First-principles data

tetragonal Nb₅Ge₃, +1% isotropic strain within the (001) plane by r²SCAN -> density of states within about 0.4 eV of the Fermi energy 0.407 states/eV per atom, energy relative to the unstrained structure 3.702 meV per atom, average in-plane stress (σxx + σyy)/2 (tensile > 0) 3.608 GPa